DFT results

At the DFT-r2SCAN level, Sr8Ni (Fm-3m) shows a largest atomic moment of 0.17 μB, a magnetisation of 0.03 T and a size of the spin polarisation at Fermi level of 4 %.
According to r²SCAN+U, monoclinic Pb<sub>2</sub>CuP<sub>2</sub>O<sub>8</sub> (C2/m, No. 12) has a largest atomic moment of 0.72 μB, a magnetisation of 0.00 T and a lead of parallel spins over the best other order of -12 meV per magnetic atom.
According to DFT-r2SCAN, C11b Al<sub>2</sub>Fe has a largest atomic moment of 0.91 μB, a magnetisation of 0.00 T, a size of the spin polarisation at Fermi level of 0.00 % and a lead of parallel spins over the best other order of -18 meV per magnetic atom.
According to DFT-r2SCAN, trigonal Re<sub>2</sub>MgBa<sub>3</sub>O<sub>9</sub> (P-3m1, No. 164) has a largest atomic moment of 0.71 μB, a magnetisation of 0.00 T and a lead of parallel spins over the best other order of -85 meV per magnetic atom.